Calculations on the Sr_Hf–V_O pair in monoclinic hafnium oxide (space group No. 14) (oxygen site having 3 hafnium neighbours, mean distance 2.08 Å, excess of spin-up over spin-down worth 0 μB at charge +2 and 1 μB at charge +1, charge +2 relaxed to a metastable form) with DD-r2SCAN (remark: may be a broken-symmetry spin state; one charge is never the lowest (negative U); such values missed their lab check) yield a relaxation energy in charge state +1, from the equilibrium geometry of charge state +2 of 1.52 eV. Calculations on the Sb_Si–F_i pair in diamond cubic silicon (space group No. 227) (overall spin moment 0 μB when the defect charge is +2, 1 μB when it is +1) with DFT (r2SCAN) (remark: one charge is never the lowest (negative U); the pair isn't bound at some charges; such values missed their lab check) yield a relaxation energy in charge state +2, from the equilibrium geometry of charge state +1 of 0.11 eV, a SHR in charge state +2, from the geometry of charge state +1 of 4.7, an effective phonon energy ħΩ in charge state +2, along the +2/+1 configuration coordinate of 24 meV, an effective phonon energy ħΩ in charge state +1, along the +2/+1 configuration coordinate of 13 meV and a luminescence band width at 0 K for capture of a hole by the defect with charge +1 of 0.14 eV. With DFT (r2SCAN), we obtain for the Be_Si–Mg_Si pair in 4H-silicon carbide (space group No. 186) (hh configuration (hexagonal Si site + hexagonal Si site), total magnetic moment 2 μB for q = 0 and 1 μB for q = -1, metastable configuration for q = -1) (remark: the spin is unsure; such values missed their lab check) a relaxation energy in charge state 0, from the equilibrium geometry of charge state -1 of 0.21 eV, a SHR in charge state 0, from the geometry of charge state -1 of 2.8, an effective phonon energy ħΩ in charge state 0, along the 0/-1 configuration coordinate of 56 meV, a relaxation energy in charge state -1, from the equilibrium geometry of charge state 0 of 0.20 eV, a SHR in charge state -1, from the geometry of charge state 0 of 2.7 and an effective phonon energy ħΩ in charge state -1, along the 0/-1 configuration coordinate of 58 meV.